Calculated properties

Be₃BN₃ (space group P6₃mc, No. 186) by r2SCAN meta-GGA => magnetic moment per atom 0.00 μB per atom
Zn₂PdO₃ (space group P4₂/mmc, No. 131) by HSE06 hybrid DFT => computed bandgap 1.91 eV